Calculated properties

Calculations on a CsRbSc$_6$Hf$_4$N$_{12}$(001) slab in P2/m, No. 10 with r2SCAN yield a WF of 1.6 eV.
Calculations on an alpha-IrSn$_4$(10$\bar{1}$1) slab with r2SCAN yield a WF of 4.2 eV.
Calculations on a NbV$_3$Re$_4$(101) slab in I4/mmm, No. 139 with r2SCAN yield a WF of 4.1 eV.
With r2SCAN, we obtain for the (001) surface of Ti2CuO in P4/nmm a WF of 2.0 eV.
With r2SCAN, we obtain for an ordered NiGe$_{0.75}$Si$_{0.25}$(10$\bar{2}$) slab in P2$_1$/m, No. 11 (no spin) a WF of 5.0 eV.
Calculations on an Y$_2$ThGe$_2$Te(001) slab in Pmmn, No. 59 with r2SCAN yield a WF of 3.2 eV.
Calculations on a TaTc$_{24}$Ge$_4$(100) slab in I$\bar{4}$3m, No. 217 with r2SCAN yield a WF of 4.5 eV.
Calculations on the (0001) surface of CuGe6Te7 in R-3 with r2SCAN+rVV10 yield a WF of 5.1 eV.
Calculations on the (100) surface of ScMoGaGe3 in C2 with r2SCAN yield a WF of 4.2 eV.
Calculations on a hexagonal close-packed Zr(10$\bar{1}$0) slab with r2SCAN yield a WF of 3.8 eV. When Zr (P63/mmc) is measured, the work function is 4.05 eV (thermionic).
Calculations on the (11-23) surface of W3Te4 in R-3 with r2SCAN+rVV10 yield a WF of 5.1 eV.
Calculations on a Hf$_3$TaWSi$_3$N(11$\bar{2}$0) slab in P$\bar{3}$1m, No. 162 with r2SCAN yield a WF of 4.4 eV.
Calculations on the (0001) surface of Zr2C in P-3m1 with r2SCAN+rVV10 yield a WF of 3.8 eV.
With r2SCAN, we obtain for a Sc$_2$OsGa(331) slab in Fm$\bar{3}$m, No. 225 a WF of 3.7 eV.
With r2SCAN+rVV10, we obtain for a CaY$_7$Si$_8$Te$_{24}$(0001) slab in P312, No. 149 a WF of 6.0 eV.
With r2SCAN, we obtain for a Pt$_2$Al$_3$(01$\bar{1}$1) slab in P$\bar{3}$m1, No. 164 a WF of 4.4 eV.